DFT results

Crystal	Symmetry	System	Functional	Remark	Result	observed
BaTa2O6	C2/m	-	DD-RSH-CAM	-	calculated widest gap near the Fermi level 7.241 eV; calculated gap between filled and empty levels 7.241 eV	BaTa2O6 (orthorhombic): band gap = 4.1 eV
Y₂C₃N₆	C2/m, #12	silver substituting for yttrium, 1 in every 6 substituted	DD-r2SCANH	doubtful: the moment doesn't fit the electron count, so bands are partly filled on this k-mesh	calculated widest gap near the Fermi level 2.762 eV; calculated gap between filled and empty levels 0.000 eV; net spin moment of the cell 1 μB; largest spin moment on one atom 0.217 μB	-